Computed values

Within PBEsol, In3B2As5 in Imm2 is found to have an atomic volume of 21.4 Å³ per atom.
CaMnSb2 in P4/nmm was studied in r²SCAN, where its largest local magnetic moment (spin contribution) equals 4.077 μ_B.
Within HSE06, InGa3BP5 in R3m (-2.25% biaxial strain parallel to (11-20)) is found to have a c lattice constant of 45.98 angstrom, a min. P–1NN distance of 1.933 angstrom and a distance from P to its farthest first-shell neighbor of 2.485 angstrom.
Zr2PdAuGa2 in P-3m1 (P-3m1 configuration, 38% heteroatomic pairs) was studied in PBEsol, where its formation enthalpy equals -0.71 eV atom⁻¹.
Hf3Fe in Cmcm was studied in LDA, where its atomic volume equals 17.8 Å³ per atom.
Within mBEEF, Zr6ZnBi2 in P-62m is found to have a D(E) averaged from about 0.2 eV below to about 0.2 eV above E_F of 0.544 states/eV per atom.
PtTl2F6 in P-3m1 was studied in r²SCAN, where its reflectivity at 589 nm equals 12.41 %, its real refractive index (589 nm) equals 2.087, its k at 589 nm equals 0.000 and its real refractive index (193 nm) equals 2.345.
Within HSE06+D3(BJ), C6H10INO2 in P-1 (P = 2 GPa) (remark: doubtful) is found to have an electron effective mass m* of 3.16 m_e.